## β-ZrF₄(100) slab, reaction Zr* + 4 F* + 2 H2(g) → Zr vacancy + ZrH2F2(g) + 2 HF(g) at a top Zr atom (originally bonded to 6 F), surface unit cell of 1.54 nm²
rev-vdW-DF2//r2SCAN+rVV10 results
remark: r2SCAN+rVV10 missed its lab check on which materials etch
ΔE_rxn per atom removed (overall reaction): 7.11 eV

## clean (0001) surface of ruthenium in comparison with amorphous SiO₂ bearing 4.1 OH per square nanometer, initial uptake of (cyclopentadienyl)tris(dimethylamido)hafnium after the inhibitor butanal (100 Pa; a layer with a one-molecule gap in each cell wherever it stays), p_precursor = 10 Pa
transition-state theory on rev-vdW-DF2//r2SCAN+rVV10 (no better than guessing on published processes) results
remark: this method missed its lab check on sticking probabilities; first steps on ideal surfaces, not a film's selectivity; one patch of a glass that a learned potential made; the slab has a lower form; this approach missed its lab check on selectivity; uptake on Ru(0001) may be too high
log10 of the Ru(0001)/SiO₂ uptake rate ratio at 150 °C: -6.5
log10 of the Ru(0001)/SiO₂ uptake rate ratio at 250 °C: -7.3
log10 of the Ru(0001)/SiO₂ uptake rate ratio at 350 °C: -7.8

## Ru(0001), with a full layer of H in fcc hollows, Cl atom (in ClF; bonded to F, and to Ru of the surface) of reacted ClF3 (split into ClF2 (on Ru) and F (on Ru)), coverage 0.99 per nm²
PBEsol ΔSCF on r2SCAN+rVV10 geometries results
remark: its lab check passed, but had no case like this; other products may be lower
Cl 2p3/2 BE (vs. EF, one-point calibration to experiment): 199.29 eV

## amorphous In-Ga-Zn oxide (In:Ga:Zn = 4:2:3), O atom (bonded to 2 In and 2 Zn; 3.08 Å from the defect) at an O vacancy holding one H (charge -1; as H on metal; the missing O was bonded to 3 In and 1 Zn; nearest metals In at 1.9 Å, In at 2.2 Å, In at 2.2 Å, In at 2.4 Å and Zn at 2.9 Å)
LAK on r2SCAN geometries results
remark: such values missed their lab check; a learned potential made the glass; it may ionize in a larger cell; metals trap two of the electrons, and in HSE06 such forms are almost never as stable as charge +1
NQCC C_Q for ¹⁷O: 2.92 MHz

## gaseous Mn(CO)5, name: pentacarbonylmanganese
binary-encounter-Bethe (BEB) theory on Hartree-Fock orbitals with an ωB97M-V threshold results
remark: not checked against measurements; its ionization threshold is unsure; Hartree-Fock's electronic state may differ from DFT's
maximum total ionisation cross section by electron impact: 15.1 Å²
electron energy at the ionization cross section maximum: 102 eV

## diamond cubic Si (Fd-3m), Ge on Si's site next to interstitial C, charge 0, atom: Si with 1 C at 1.80 Å, 2 Si at 2.32 Å and 1 Ge at 2.50 Å, 1.8 Å from the defect
PBEsol ΔSCF on r2SCAN geometries results
remark: such values missed their lab check; one k-point can split like atoms by about 0.3 eV; the frozen core may make Si's shifts 10 to 20% too large
Si 2p core-level binding energy shift from the defect-free crystal: 0.19 eV

## the reaction Al(CH2CHCH2)I2* → Al(CH2CHCH2)I* + I* on Al/Rh-terminated RhAl(110)
optB88-vdW//rev-vdW-DF2 results
remark: this method puts whole depositions too far uphill
reaction energy for separately adsorbed reactants and products: -0.02 eV

## amorphous SiO2 with 4.1 OH per nm², reaction O-H* + CCTBA → O-Co2(CO)6(C6H10·H)* (CCTBA = dicobalt hexacarbonyl tert-butylacetylene), 1.45 nm² cell, gas at 10 Pa
transition-state theory on rev-vdW-DF2//r2SCAN+rVV10 results
remark: this method missed its lab check on sticking probabilities; one patch of a glass that a learned potential made; the adsorbed and transition states count from slightly different forms of the surface; the reference surface relaxed to a lower form; the slab has a lower form; with estimated vibrations
log10(k/s⁻¹) from the adsorbed state at 250 °C: -0.4